We ran ωB97M-V/SMD//B3LYP-D4 on the aqueous cleavage of the Si-N bond of Si(NH2)3-NHBH2 (a cluster model of SiBN) by F⁻ (3 further explicit waters, etchant at 1 mol/L, associative path) (remark: this method missed its lab check; the change with temperature is unreliable; ωB97M-V's Si-N barriers are far below those from measured etch rates) and found that its ΔG‡ at 80 °C (maximum rise in G from the reactants or any prior minimum) is 127.4 kJ mol⁻¹ and its log10 of the pseudo-first-order Eyring rate constant per bond in s⁻¹ at 80 °C and 1 mol/L etchant is -6.0.
When the breaking of the In-N bond in a cluster model of InN, In(OH)₂(H₂O)-NH₂, on reaction with H₃PO₄ in the aqueous phase (1 M etchant, 3 more waters treated explicitly, bond from the metal to the incoming group forms first) is calculated with ωB97M-V/SMD//B3LYP-D4 (remark: this method missed its lab check; the change with temperature is unreliable; the metal has fewer neighbors than in many solids, so may react far more easily than its film; the metal may hold too few waters; ωB97M-V's barriers on metals are below measured ones), the ΔG‡ at 80 °C (maximum rise in G from the reactants or any prior minimum) is 63.3 kJ mol⁻¹, the log10 of the pseudo-first-order Eyring rate constant per bond in s⁻¹ at 80 °C and 1 mol/L etchant is 3.5, the ΔG‡ at 160 °C (maximum rise in G from the reactants or any prior minimum) is 64.1 kJ mol⁻¹ and the log10 of the pseudo-first-order Eyring rate constant per bond in s⁻¹ at 160 °C and 1 mol/L etchant is 5.2.
We ran ωB97M-V/SMD//B3LYP-D4 on Ti–N bond cleavage in Ti(OH)₃-NH₂ (a cluster model of an oxidized titanium nitride surface) by HCl in aqueous solution (via initial addition of the incoming ligand to the metal, 1 M etchant as a preformed complex, 3 added explicit waters) (remark: this method missed its lab check; the change with temperature is unreliable; a lower path may exist; the metal has fewer neighbors than in many solids, so may react far more easily than its film; the metal may hold too few waters; ωB97M-V's barriers on metals are below measured ones) and found that its ΔG‡ at 80 °C (maximum rise in G from the reactants or any prior minimum) is 116.8 kJ mol⁻¹ and its log10 of the Eyring rate constant per bond (s⁻¹) at 80 °C and 1 M preassociated etchant is -4.4.
We ran ωB97M-V/SMD//B3LYP-D4 on the aqueous Ga–P oxidation reaction between H₂O₂ and the GaCl₂(H₂O)–PH₂ molecular cluster model of GaP (3 extra explicit H2O, [etchant] = 1 M, multistep oxidation pathway) (remark: this method missed its lab check; the change with temperature is unreliable; B3LYP-D4 and ωB97M-V disagree, so the saddle may be misplaced; probably too high, as this functional overestimates saddles with a long O-O bond; the metal has fewer neighbors than in many solids, so may react far more easily than its film; the metal may hold too few waters; ωB97M-V's barriers on metals are below measured ones) and found that its ΔG‡ at 80 °C (maximum rise in G from the reactants or any prior minimum) is 119.8 kJ mol⁻¹ and its log10 of the pseudo-first-order Eyring rate constant per bond in s⁻¹ at 80 °C and 1 mol/L etchant is -4.9.
When the aqueous cleavage of the Si-N bond of Si(NH2)2(OH)-NHSiH3 (a cluster model of silicon nitride) by water (3 further explicit waters, in pure water, associative path) is calculated with ωB97M-V/SMD//B3LYP-D4 (remark: this method missed its lab check; the change with temperature is unreliable; ωB97M-V's Si-N barriers are far below those from measured etch rates), the ΔG‡ at 80 °C (maximum rise in G from the reactants or any prior minimum) is 66.9 kJ mol⁻¹, the base-10 logarithm of the per-bond Eyring rate (s⁻¹) in neat water at 80 °C is 3.0, the ΔG‡ at 160 °C (maximum rise in G from the reactants or any prior minimum) is 79.2 kJ mol⁻¹ and the base-10 logarithm of the per-bond Eyring rate (s⁻¹) in neat water at 160 °C is 3.4.
We ran ωB97M-V/SMD//B3LYP-D4 on the aqueous cleavage of the Si-N bond of Si(OH)3-NH2 (a cluster model of silicon nitride) by H3PO4 (3 further explicit waters, etchant at 1 mol/L, associative path) (remark: this method missed its lab check; the change with temperature is unreliable; ωB97M-V's Si-N barriers are far below those from measured etch rates) and found that its ΔG‡ at 80 °C (maximum rise in G from the reactants or any prior minimum) is 26.2 kJ mol⁻¹, its log10 of the pseudo-first-order Eyring rate constant per bond in s⁻¹ at 80 °C and 1 mol/L etchant is 9.0, its ΔG‡ at 160 °C (maximum rise in G from the reactants or any prior minimum) is 31.9 kJ mol⁻¹ and its log10 of the pseudo-first-order Eyring rate constant per bond in s⁻¹ at 160 °C and 1 mol/L etchant is 9.1.
When the HF-assisted hydrolysis of the Si–Cl bond in SiCl₂(OH)-Cl in aqueous solution (1 M etchant, 3 more waters treated explicitly, associative channel) is calculated with ωB97M-V/SMD//B3LYP-D4 (remark: this method missed its lab check; the change with temperature is unreliable), the overall free-energy barrier ΔG‡ (80 °C, largest climb from the reactants or any earlier minimum, even an off-pathway one) is 58.9 kJ mol⁻¹ and the log10 of the pseudo-first-order Eyring rate constant per bond in s⁻¹ at 80 °C and 1 mol/L etchant is 4.2.
We ran ωB97M-V/SMD//B3LYP-D4 on hydrolysis of the Si–Ge bond in the SiGe cluster model Si(GeH₃)₂F-GeH₃ by H2O in aqueous solution (3 additional explicit water molecules, pure water, associative mechanism) (remark: this method missed its lab check; the change with temperature is unreliable; ωB97M-V's barriers for Ge and SiGe are far above those from measured etch rates) and found that its ΔG‡ at 80 °C (maximum rise in G from the reactants or any prior minimum) is 90.6 kJ mol⁻¹, its base-10 logarithm of the per-bond Eyring rate (s⁻¹) in neat water at 80 °C is -0.5, its ΔG‡ at 160 °C (maximum rise in G from the reactants or any prior minimum) is 104.1 kJ mol⁻¹ and its base-10 logarithm of the per-bond Eyring rate (s⁻¹) in neat water at 160 °C is 0.4.
When ethylenediamine-assisted hydrolysis of the Si–N bond in the silicon nitride cluster model Si(NH₂)₂(OH)-NHSiH₃ in aqueous solution (1 M etchant, 3 more waters treated explicitly, associative channel) is calculated with ωB97M-V/SMD//B3LYP-D4 (remark: this method missed its lab check; the change with temperature is unreliable; ωB97M-V's Si-N barriers are far below those from measured etch rates), the ΔG‡ at 80 °C (maximum rise in G from the reactants or any prior minimum) is 78.2 kJ mol⁻¹ and the log10 of the pseudo-first-order Eyring rate constant per bond in s⁻¹ at 80 °C and 1 mol/L etchant is 1.3.
We ran ωB97M-V/SMD//B3LYP-D4 on the aqueous oxidation of the Si-H bond of Si(SiH3)(NH2)(OH)-H (a cluster model of silicon with nitrogen) by H2O2 (3 further explicit waters, etchant at 1 mol/L, multistep oxidation) (remark: this method missed its lab check; the change with temperature is unreliable; probably overstates the barrier, as another protonated group would leave first; probably too high, as this functional overestimates saddles with a long O-O bond) and found that its ΔG‡ at 80 °C (maximum rise in G from the reactants or any prior minimum) is 90.6 kJ mol⁻¹ and its log10 of the pseudo-first-order Eyring rate constant per bond in s⁻¹ at 80 °C and 1 mol/L etchant is -0.5.
We ran ωB97M-V/SMD//B3LYP-D4 on aqueous Ge-H bond hydrolysis in GeH(GeH₃)₂-H (a Ge model cluster) (pure water, 2 explicit water molecules added, direct reaction, no adduct formed) (remark: this method missed its lab check; the change with temperature is unreliable; ωB97M-V's barriers for Ge and SiGe are far above those from measured etch rates) and found that its ΔG‡ at 80 °C (maximum rise in G from the reactants or any prior minimum) is 223.9 kJ mol⁻¹, its base-10 logarithm of the per-bond Eyring rate (s⁻¹) in neat water at 80 °C is -20.3, its ΔG‡ at 160 °C (maximum rise in G from the reactants or any prior minimum) is 237.2 kJ mol⁻¹ and its base-10 logarithm of the per-bond Eyring rate (s⁻¹) in neat water at 160 °C is -15.7.
When Zn-O bond cleavage in Zn(OH)(H₂O)₂-OSn(OH)₃ (a cluster model for In, Ga, Zn or Sn oxides such as IGZO or ITO) by HF₂⁻ in aqueous solution (1 M etchant, 3 more waters treated explicitly, bond from the metal to the incoming group forms first) is calculated with ωB97M-V/SMD//B3LYP-D4 (remark: this method missed its lab check; the change with temperature is unreliable; the metal has fewer neighbors than in many solids, so may react far more easily than its film; the metal may hold too few waters; ωB97M-V's barriers on metals are below measured ones; forms with a further bridge, which can be much lower, were left out), the ΔG‡ at 80 °C (maximum rise in G from the reactants or any prior minimum) is 35.2 kJ mol⁻¹ and the log10 of the pseudo-first-order Eyring rate constant per bond in s⁻¹ at 80 °C and 1 mol/L etchant is 7.7.
We ran ωB97M-V/SMD//B3LYP-D4 on the aqueous cleavage of the Hf-O bond of Hf(OH)3-OZr(OH)3 (a cluster model of doped or mixed HfO2) by H3PO4 (3 further explicit waters, etchant at 1 mol/L, a path on which the metal first binds the new group) (remark: this method missed its lab check; the change with temperature is unreliable; rough, as its top isn't a saddle; B3LYP-D4 and ωB97M-V disagree, so the saddle may be misplaced; the metal has fewer neighbors than in many solids, so may react far more easily than its film; the metal may hold too few waters; ωB97M-V's barriers on metals are below measured ones; forms with a further bridge, which can be much lower, were left out) and found that its overall free-energy barrier ΔG‡ (80 °C, largest climb from the reactants or any earlier minimum, even an off-pathway one) is 92.2 kJ mol⁻¹, its log10 of the pseudo-first-order Eyring rate constant per bond in s⁻¹ at 80 °C and 1 mol/L etchant is -0.8, its overall free-energy barrier ΔG‡ (160 °C, largest climb from the reactants or any earlier minimum, even an off-pathway one) is 95.6 kJ mol⁻¹ and its log10 of the pseudo-first-order Eyring rate constant per bond in s⁻¹ at 160 °C and 1 mol/L etchant is 1.4.
When the aqueous cleavage of the Si-Si bond of Si(SiH3)2(OH)-SiH3 (a cluster model of silicon) by water (2 further explicit waters, in pure water, direct path with no adduct) is calculated with ωB97M-V/SMD//B3LYP-D4 (remark: this method missed its lab check; the change with temperature is unreliable), the ΔG‡ at 80 °C (maximum rise in G from the reactants or any prior minimum) is 129.5 kJ mol⁻¹, the base-10 logarithm of the per-bond Eyring rate (s⁻¹) in neat water at 80 °C is -6.3, the ΔG‡ at 160 °C (maximum rise in G from the reactants or any prior minimum) is 144.3 kJ mol⁻¹ and the base-10 logarithm of the per-bond Eyring rate (s⁻¹) in neat water at 160 °C is -4.4.
When the aqueous cleavage of the Si-O bond of Si(CH3)2(CH2OC(O)(C(CH3)(=CH2)))-OCH2CH3 by acid hydrolysis with H3O⁺ (1 M etchant, 3 more waters treated explicitly, associative channel) is calculated with ωB97M-V/SMD//B3LYP-D4 (remark: this method missed its lab check; the change with temperature is unreliable), the ΔG‡ at 80 °C (maximum rise in G from the reactants or any prior minimum) is 75.0 kJ mol⁻¹, the log10 of the pseudo-first-order Eyring rate constant per bond in s⁻¹ at 80 °C and 1 mol/L etchant is 1.8, the ΔG‡ at 160 °C (maximum rise in G from the reactants or any prior minimum) is 91.5 kJ mol⁻¹ and the log10 of the pseudo-first-order Eyring rate constant per bond in s⁻¹ at 160 °C and 1 mol/L etchant is 1.9.
We ran ωB97M-V/SMD//B3LYP-D4 on Si-Si bond oxidation by HOCl in water (silicon cluster model Si(SiH₃)F₂-SiH₃) (3 extra explicit H2O, [etchant] = 1 M, multistep oxidation pathway) (remark: this method missed its lab check; the change with temperature is unreliable) and found that its ΔG‡ at 80 °C (maximum rise in G from the reactants or any prior minimum) is 73.9 kJ mol⁻¹ and its log10 of the pseudo-first-order Eyring rate constant per bond in s⁻¹ at 80 °C and 1 mol/L etchant is 1.9.
We ran ωB97M-V/SMD//B3LYP-D4 on Si–C scission (cluster: Si(CH₃)₃-CH₃, model for: low-k OSG, etchant: aq. HF₂⁻) (with 3 extra water molecules treated explicitly, 1 mol L⁻¹ etchant, direct pathway involving no adduct) (remark: this method missed its lab check; the change with temperature is unreliable; B3LYP-D4 and ωB97M-V disagree, so the saddle may be misplaced) and found that its ΔG‡ at 80 °C (maximum rise in G from the reactants or any prior minimum) is 180.5 kJ mol⁻¹ and its log10 of the pseudo-first-order Eyring rate constant per bond in s⁻¹ at 80 °C and 1 mol/L etchant is -13.8.
We ran ωB97M-V/SMD//B3LYP-D4 on the aqueous cleavage of the Si-F bond of SiH2(SiH3)-F (a cluster model of silicon after a halogen's etch) by OH⁻ (3 further explicit waters, etchant at 1 mol/L, associative path) (remark: this method missed its lab check; the change with temperature is unreliable; rough, as its top isn't a saddle) and found that its ΔG‡ at 80 °C (maximum rise in G from the reactants or any prior minimum) is 43.2 kJ mol⁻¹ and its log10 of the pseudo-first-order Eyring rate constant per bond in s⁻¹ at 80 °C and 1 mol/L etchant is 6.5.
We ran ωB97M-V/SMD//B3LYP-D4 on the aqueous cleavage of the Si-Si bond of Si(SiH3)F2-SiH3 (a cluster model of silicon) by HF2⁻ with NH4⁺ (3 further explicit waters, etchant at 1 mol/L, its parts already together, associative path) (remark: this method missed its lab check; the change with temperature is unreliable; rough, as its top isn't a saddle; B3LYP-D4 and ωB97M-V disagree, so the saddle may be misplaced) and found that its ΔG‡ at 80 °C (maximum rise in G from the reactants or any prior minimum) is 71.6 kJ mol⁻¹ and its log10 of the Eyring rate constant per bond (s⁻¹) at 80 °C and 1 M preassociated etchant is 2.3.
When the oxidation of the Ge–H bond in the germanium cluster model GeH(GeH₃)₂-H by HO₂⁻ in water (extra explicit H2O: 6, etchant: 1 mol/L, mechanism: one-step oxidation) is calculated with ωB97M-V/SMD//B3LYP-D4 (remark: this method missed its lab check; the change with temperature is unreliable; probably too high, as this functional overestimates saddles with a long O-O bond; ωB97M-V's barriers for Ge and SiGe are far above those from measured etch rates), the ΔG‡ at 80 °C (maximum rise in G from the reactants or any prior minimum) is 139.9 kJ mol⁻¹ and the log10 of the pseudo-first-order Eyring rate constant per bond in s⁻¹ at 80 °C and 1 mol/L etchant is -7.8.
We ran ωB97M-V/SMD//B3LYP-D4 on the aqueous cleavage of the Sn-O bond of Sn(OH)3-OGa(OH)2(H2O) (a cluster model of an oxide of In, Ga, Zn or Sn, such as IGZO or ITO) by H3PO4 (3 further explicit waters, etchant at 1 mol/L, a path on which the metal first binds the new group) (remark: this method missed its lab check; the change with temperature is unreliable; rough, as its top isn't a saddle; the metal has fewer neighbors than in many solids, so may react far more easily than its film; the metal may hold too few waters; ωB97M-V's barriers on metals are below measured ones; forms with a further bridge, which can be much lower, were left out) and found that its ΔG‡ at 80 °C (maximum rise in G from the reactants or any prior minimum) is 61.8 kJ mol⁻¹, its log10 of the pseudo-first-order Eyring rate constant per bond in s⁻¹ at 80 °C and 1 mol/L etchant is 3.7, its ΔG‡ at 160 °C (maximum rise in G from the reactants or any prior minimum) is 63.7 kJ mol⁻¹ and its log10 of the pseudo-first-order Eyring rate constant per bond in s⁻¹ at 160 °C and 1 mol/L etchant is 5.3.
We ran ωB97M-V/SMD//B3LYP-D4 on the breaking of the Si-N bond in a cluster model of SiBN, Si(NH₂)₃-NHBH₂, on reaction with HF in the aqueous phase (1 M etchant, 3 more waters treated explicitly, associative channel) (remark: this method missed its lab check; the change with temperature is unreliable; probably overstates the barrier, as another protonated group would leave first; ωB97M-V's Si-N barriers are far below those from measured etch rates) and found that its overall free-energy barrier ΔG‡ (80 °C, largest climb from the reactants or any earlier minimum, even an off-pathway one) is 95.4 kJ mol⁻¹ and its log10 of the pseudo-first-order Eyring rate constant per bond in s⁻¹ at 80 °C and 1 mol/L etchant is -1.3.
We ran ωB97M-V/SMD//B3LYP-D4 on Si-O scission by HF₂⁻(aq) in SiF₃-OSi(CH₃)₃ (silylated oxide/low-k cluster model) (1 M etchant, 3 more waters treated explicitly, associative channel) (remark: this method missed its lab check; the change with temperature is unreliable; rough, as its top isn't a saddle) and found that its ΔG‡ at 80 °C (maximum rise in G from the reactants or any prior minimum) is 40.5 kJ mol⁻¹ and its log10 of the pseudo-first-order Eyring rate constant per bond in s⁻¹ at 80 °C and 1 mol/L etchant is 6.9.
When Si(CH₃)₂(OH)–CH₃ + H₃O⁺(aq) (Si–C acid hydrolysis, low-k OSG cluster model) (dissociative mechanism, 3 additional explicit waters, etchant concentration 1 mol/L) is calculated with ωB97M-V/SMD//B3LYP-D4 (remark: this method missed its lab check; the change with temperature is unreliable; probably too high, as the hydronium must stay beside the bond), the ΔG‡ at 80 °C (maximum rise in G from the reactants or any prior minimum) is 169.8 kJ mol⁻¹, the log10 of the pseudo-first-order Eyring rate constant per bond in s⁻¹ at 80 °C and 1 mol/L etchant is -12.2, the ΔG‡ at 160 °C (maximum rise in G from the reactants or any prior minimum) is 184.8 kJ mol⁻¹ and the log10 of the pseudo-first-order Eyring rate constant per bond in s⁻¹ at 160 °C and 1 mol/L etchant is -9.3.
We ran ωB97M-V/SMD//B3LYP-D4 on the cleavage of the Ge–Sn bond by aqueous F⁻ in the Ge(OH)₃-SnH₃ cluster model of GeSn (1 M etchant, 3 more waters treated explicitly, associative channel) (remark: this method missed its lab check; the change with temperature is unreliable) and found that its ΔG‡ at 80 °C (maximum rise in G from the reactants or any prior minimum) is 120.8 kJ mol⁻¹ and its log10 of the pseudo-first-order Eyring rate constant per bond in s⁻¹ at 80 °C and 1 mol/L etchant is -5.0.
When the cleavage of the Sc–N bond by aqueous F⁻ in the Sc(OH)₂(H₂O)-NHSc(OH)₂(H₂O) cluster model of ScN (1 M etchant, 3 more waters treated explicitly, bond from the metal to the incoming group forms first) is calculated with ωB97M-V/SMD//B3LYP-D4 (remark: this method missed its lab check; the change with temperature is unreliable; the metal has fewer neighbors than in many solids, so may react far more easily than its film; the metal may hold too few waters; ωB97M-V's barriers on metals are below measured ones; forms with a further bridge, which can be much lower, were left out), the ΔG‡ at 80 °C (maximum rise in G from the reactants or any prior minimum) is 47.9 kJ mol⁻¹ and the log10 of the pseudo-first-order Eyring rate constant per bond in s⁻¹ at 80 °C and 1 mol/L etchant is 5.8.
When the aqueous cleavage of the Si-Cl bond of Si(SiH3)3-Cl (a cluster model of silicon after a halogen's etch) by F⁻ (6 further explicit waters, etchant at 1 mol/L, associative path) is calculated with ωB97M-V/SMD//B3LYP-D4 (remark: this method missed its lab check; the change with temperature is unreliable; rough, as its top isn't a saddle), the ΔG‡ at 80 °C (maximum rise in G from the reactants or any prior minimum) is 52.0 kJ mol⁻¹ and the log10 of the pseudo-first-order Eyring rate constant per bond in s⁻¹ at 80 °C and 1 mol/L etchant is 5.2.
We ran ωB97M-V/SMD//B3LYP-D4 on the breaking of the Ga-P bond in a cluster model of GaP, GaCl₂(H₂O)-PH₂, on reaction with HF in the aqueous phase (1 M etchant, 3 more waters treated explicitly, bond from the metal to the incoming group forms first) (remark: this method missed its lab check; the change with temperature is unreliable; the metal has fewer neighbors than in many solids, so may react far more easily than its film; the metal may hold too few waters; ωB97M-V's barriers on metals are below measured ones) and found that its ΔG‡ at 80 °C (maximum rise in G from the reactants or any prior minimum) is 55.7 kJ mol⁻¹ and its log10 of the pseudo-first-order Eyring rate constant per bond in s⁻¹ at 80 °C and 1 mol/L etchant is 4.6.
We ran ωB97M-V/SMD//B3LYP-D4 on Si–N bond cleavage by aqueous HF₂⁻ in the silicon nitride cluster model SiF₃-N(SiH₃)₂ (1 M etchant, 3 more waters treated explicitly, associative channel) (remark: this method missed its lab check; the change with temperature is unreliable; ωB97M-V's Si-N barriers are far below those from measured etch rates) and found that its ΔG‡ at 80 °C (maximum rise in G from the reactants or any prior minimum) is 35.0 kJ mol⁻¹ and its log10 of the pseudo-first-order Eyring rate constant per bond in s⁻¹ at 80 °C and 1 mol/L etchant is 7.7.
We ran ωB97M-V/SMD//B3LYP-D4 on Ge–H bond cleavage by F⁻ in the germanium cluster model Ge(GeH₃)₃–H in aqueous solution (with 3 extra water molecules treated explicitly, 1 mol L⁻¹ etchant, direct pathway involving no adduct) (remark: this method missed its lab check; the change with temperature is unreliable; ωB97M-V's barriers for Ge and SiGe are far above those from measured etch rates) and found that its ΔG‡ at 80 °C (maximum rise in G from the reactants or any prior minimum) is 188.6 kJ mol⁻¹ and its log10 of the pseudo-first-order Eyring rate constant per bond in s⁻¹ at 80 °C and 1 mol/L etchant is -15.0.
We ran ωB97M-V/SMD//B3LYP-D4 on the aqueous cleavage of the Ti-N bond of Ti(OOH)(OH)2-NHTi(OH)3 (a cluster model of titanium nitride in peroxide) by HCl (3 further explicit waters, etchant at 1 mol/L, its parts already together, a path on which the metal first binds the new group) (remark: this method missed its lab check; the change with temperature is unreliable; the metal has fewer neighbors than in many solids, so may react far more easily than its film; the metal may hold too few waters; ωB97M-V's barriers on metals are below measured ones; forms with a further bridge, which can be much lower, were left out) and found that its ΔG‡ at 80 °C (maximum rise in G from the reactants or any prior minimum) is 38.5 kJ mol⁻¹ and its log10 of the Eyring rate constant per bond (s⁻¹) at 80 °C and 1 M preassociated etchant is 7.2.
When the aqueous oxidation of the Si-Si bond of SiH2(OH)-Si(GeH3)3 (a cluster model of SiGe) by peracetic acid (3 extra explicit H2O, [etchant] = 1 M, multistep oxidation pathway) is calculated with ωB97M-V/SMD//B3LYP-D4 (remark: this method missed its lab check; the change with temperature is unreliable), the ΔG‡ at 80 °C (maximum rise in G from the reactants or any prior minimum) is 92.0 kJ mol⁻¹ and the log10 of the pseudo-first-order Eyring rate constant per bond in s⁻¹ at 80 °C and 1 mol/L etchant is -0.7.